Calculated properties

DFT (r2SCAN) predicts that an In-on-Ag substitution (next to 5 Ag and 7 Au) in Au₇Ag₅ (#12) (1/15 substitution) has a substitution energy of -0.33 eV.
DFT (PBEsol) predicts that an Ag-on-Mg substitution in MgYAu₂ (#194) (1/8 substitution) has a substitution energy of 0.72 eV.
PBEsol+D3(BJ) gives a Cd-on-Ga substitution in Ag₆ZnGa (#123) (1/4 substitution) (remark: doubtful: it includes the strain energy of another functional's geometry) a substitution energy of -0.03 eV.
DFT (PBEsol) predicts that an Au-on-Zn substitution (site 5 of 5) in CdZn₅Se₄Te₂ (#8) (1/15 substitution) has a substitution energy of 1.83 eV.
hybrid DFT (HSE06) gives a Ge-on-In substitution in LaZnIn (#186) (1/8 substitution) (remark: doubtful: it includes the strain energy of another functional's geometry) a substitution energy of -0.16 eV.
DFT (PBEsol) predicts that a Li-on-Zn substitution in a sheet of ZnMoO₄ (zinc molybdenum oxide) (1/6 substitution) has a substitution energy of 0.58 eV.
DFT (r2SCAN) predicts that Si substituting for Al in SrAl2Te4 (Cccm) (1 in 8) has a substitution energy of 2.15 eV.
HSE06+D3(BJ) gives a Cl-on-I substitution in AuI (aurous iodide) (#67) (1/16 substitution) (remark: doubtful: it includes the strain energy of another functional's geometry) a substitution energy of 0.18 eV.
DFT (PBEsol) predicts that P substituting for Ge in α-cristobalite GeO2 (P41212) (1 in 8) has a substitution energy of -0.32 eV.
DFT (r2SCAN) predicts that a La-on-Ba substitution in double perovskite barium lutetium tantalate (1/8 substitution) (remark: doubtful) has a substitution energy of 1.13 eV.
DFT (r2SCAN) predicts that a Br-on-Te substitution (4-fold site) in Tl₂Te₃ (dithallium tritelluride) (#12) (1/18 substitution) (remark: doubtful) has a substitution energy of -0.72 eV.
rVV10 predicts that Sr substituting for Y in Y2ZrRh3 (P-3m1) (1 in 12) (remark: doubtful: it includes the strain energy of another functional's geometry) has a substitution energy of 1.43 eV.